- ScTe2Tl in R-3m: r²SCAN+rVV10 vibrational free energy (50 K) 17 meV/atom, vibrational free energy (100 K) 8 meV/atom, vibrational free energy (200 K) -24 meV/atom, vibrational free energy (298 K) -67 meV/atom, vibrational free energy (600 K) -245 meV/atom, vibrational free energy (1000 K) -542 meV/atom
- CdMgTe2 in Pmc2_1: r²SCAN+rVV10 vibrational free energy (50 K) 22 meV/atom, vibrational free energy (100 K) 15 meV/atom, vibrational free energy (200 K) -13 meV/atom, vibrational free energy (298 K) -52 meV/atom, vibrational free energy (600 K) -215 meV/atom, vibrational free energy (1000 K) -492 meV/atom
- Ba4InNbO8 in Cmmm: DFT (r2SCAN) vibrational free energy (50 K) 48 meV/atom, vibrational free energy (100 K) 45 meV/atom, vibrational free energy (200 K) 30 meV/atom, vibrational free energy (298 K) 6 meV/atom, vibrational free energy (600 K) -107 meV/atom, vibrational free energy (1000 K) -315 meV/atom
- CaMnO8Se2 in I-4m2: r²SCAN+U vibrational free energy (50 K) 71 meV/atom, vibrational free energy (100 K) 68 meV/atom, vibrational free energy (200 K) 57 meV/atom, vibrational free energy (298 K) 39 meV/atom, vibrational free energy (600 K) -53 meV/atom, vibrational free energy (1000 K) -229 meV/atom
- Ca3FeN3 in P63/m: DFT (r2SCAN) vibrational free energy (50 K) 56 meV/atom, vibrational free energy (100 K) 55 meV/atom, vibrational free energy (200 K) 45 meV/atom, vibrational free energy (298 K) 26 meV/atom, vibrational free energy (600 K) -68 meV/atom, vibrational free energy (1000 K) -250 meV/atom
- Sr2FeGaO5 in Cmc21: r²SCAN+U vibrational free energy (50 K) 57 meV/atom, vibrational free energy (100 K) 55 meV/atom, vibrational free energy (200 K) 44 meV/atom, vibrational free energy (298 K) 25 meV/atom, vibrational free energy (600 K) -72 meV/atom, vibrational free energy (1000 K) -256 meV/atom
- Ba3SrZn2W2O12 in R3m: DFT (r2SCAN) vibrational free energy (50 K) 55 meV/atom, vibrational free energy (100 K) 53 meV/atom, vibrational free energy (200 K) 40 meV/atom, vibrational free energy (298 K) 18 meV/atom, vibrational free energy (600 K) -86 meV/atom, vibrational free energy (1000 K) -280 meV/atom
- Cs2P2Se6 in Immm: r²SCAN+rVV10 vibrational free energy (50 K) 28 meV/atom, vibrational free energy (100 K) 20 meV/atom, vibrational free energy (200 K) -8 meV/atom, vibrational free energy (298 K) -46 meV/atom, vibrational free energy (600 K) -207 meV/atom, vibrational free energy (1000 K) -478 meV/atom